{"formula": "Ca2Au3Ga", "sg": "Pmm2", "xc": "DFT-PBEsol", "crystal density [g/cm³]": 9.591, "average nearest-neighbor distance [Å]": 2.759, "a [Å]": 3.512, "unit cell dimension b [Å]": 4.558, "unit cell dimension c [Å]": 8.011, "⟨dNN⟩ (Ca site, 12-fold coordination) [Å]": 3.185}
{"formula": "Cu2YGaSe4", "sg": "I-42m", "xc": "DFT (r2SCAN)", "remark": "without LO-TO splitting", "ω_max(Γ) [cm^-1]": 247}
{"formula": "B2 TiCo", "sg": "Pm-3m", "case": "under biaxial strain of +3% in the (110) plane, other dimensions fixed", "xc": "DFT-PBEsol", "wavenumber of the lowest-lying optical phonon at the Brillouin zone centre (negative if imaginary) [cm^-1]": 204.0}
{"formula": "ferroelectric LiNbO3", "sg": "R3c", "case": "biaxial ε∥ = -1%, (0001) plane", "xc": "r2SCAN+rVV10", "energy relative to the unstrained structure [meV per atom]": 1.578, "mean in-plane normal stress in the tension-positive convention [GPa]": -2.458}